Calculated properties

Formula & Space group & System & Functional & Remark & Result \\
\hline
orthorhombic CoNi2CuAl4 & Pmmm & - & DFT-HSE06 & - & density of states within about 0.2 eV of the Fermi level 0.304 states/eV per atom; shear modulus (Hill average) 81.56 GPa; Young's modulus (Hill average) 209.9 GPa; Poisson's ratio (Hill average) 0.287; longitudinal speed of sound in a polycrystal 6.712 km/s; transverse speed of sound in a polycrystal 3.671 km/s \\
orthorhombic Mo2PtNi & Cmmm & - & DFT-PBEsol & - & density of states within about 0.2 eV of the Fermi level 0.882 states/eV per atom; mean Fermi velocity 3.529 10⁵ m/s; shear modulus (Hill average) 131.8 GPa; Young's modulus (Hill average) 342.2 GPa; Drude plasma energy (mean over directions) 6.040 eV; resistivity times mean free path, ρλ (mean over directions) 7.894 10⁻¹⁶ Ω m² \\
tetragonal MgNb2Ti & P4/mmm & - & r²SCAN-L & doubtful & density of states within about 0.2 eV of the Fermi level 1.043 states/eV per atom; mean Fermi velocity 2.663 10⁵ m/s \\
rhombohedral In4BP5 & R3m & at the lattice parameters of Ga4BP5 & DFT (LDA) & - & density of states within about 0.2 eV of the Fermi level 0.070 states/eV per atom \\